crystal; space group; case; method; remark; result
Al3Ru2; #139; neutral aluminum-site vacancy (VAl) (next to 9 Al and 5 Ru), 45-atom cell; r2SCAN; -; density of states within about 0.4 eV of the Fermi energy 0.340 states/eV per atom
As2HfMo; #44; -; r2SCAN; -; density of states within about 0.4 eV of the Fermi energy 0.236 states/eV per atom
fluorite-type titanium(II) hydride; -; fluorine substituting for hydrogen (FH), 1 in 16; LDA; -; density of states within about 0.4 eV of the Fermi energy 0.548 states/eV per atom
MoH; P42/mmc; F substituting for H, 6.25% F; PBE; -; density of states within about 0.4 eV of the Fermi energy 0.582 states/eV per atom
HfN3NbTi; #5; -; SCAN; -; density of states within about 0.4 eV of the Fermi energy 0.358 states/eV per atom
bcc columbium; -; neutral hydrogen interstitial (H_{i}), 32-atom cell; rSCAN; doubtful; density of states within about 0.4 eV of the Fermi energy 1.274 states/eV per atom
PtSi4TiZr2; #6; arsenic substituting for silicon (AsSi) (site 2 of 4), under -2% of biaxial strain in the (001) plane (on the ordered crystal's own axes), 25% As; r2SCAN; doubtful: the average over energy may be far from the value at the Fermi level itself, and can even change the other way; density of states within about 0.4 eV of the Fermi energy 0.476 states/eV per atom
TiTaTe4; P-3m1; -; PBE+D3(BJ); -; density of states within about 0.4 eV of the Fermi energy 0.547 states/eV per atom
rock salt cadmium(II) selenide; -; -; revPBE; doubtful; density of states within about 0.4 eV of the Fermi energy 0.162 states/eV per atom
HfSc3N4; Pm-3m; -; r2SCAN; -; density of states within about 0.4 eV of the Fermi energy 0.145 states/eV per atom
C3NbTaTi; #6; neutral oxygen interstitial (O_{i}), 24-atom cell; r2SCAN; -; density of states within about 0.4 eV of the Fermi energy 0.289 states/eV per atom
rock salt tantalum(IV) carbide; -; -; LAK; -; density of states within about 0.4 eV of the Fermi energy 0.289 states/eV per atom
L12 Ag3In; -; neutral native indium interstitial (In_{i}), 32-atom cell; vdW-DF; -; density of states within about 0.4 eV of the Fermi energy 0.294 states/eV per atom
ordered Hf0.25Ti0.75Si; #6; aluminum substituting for silicon (AlSi) (site 1 of 4), 25% Al; SCAN; -; density of states within about 0.4 eV of the Fermi energy 0.475 states/eV per atom
CNb2P MAX phase; -; neutral niobium-site vacancy (VNb), 32-atom cell; PBEsol; -; density of states within about 0.4 eV of the Fermi energy 0.275 states/eV per atom
Co4ScTi; #216; neutral titanium-site vacancy (VTi), 24-atom cell; PBE; doubtful; "density of states within about 0.4 eV of the Fermi energy 1.268 states/eV per atom; electron spin polarization in an energy window around EF -40.28 %; total spin magnetic moment of the cell 13.36 μB; max. atomic spin moment ms 1.261 μB"